Simulation summary

Crystal	Case	Theory	Remark	Effective CN of Na atoms	max. Na displacement from ideal site [angstrom]	Mean distance between tantalum and its coordinating neighbours [angstrom]	d_min of Ta bonds [angstrom]	Effective CN of Ta atoms	max. Ta displacement from ideal site [angstrom]
Na-substituted perovskite KTaO3 (1 Na on K sites per 8 formula units)	stress-free, space group Pm-3m	r2SCAN+rVV10	not checked against measurements	12.0	0.00	1.988	1.984	6	0.01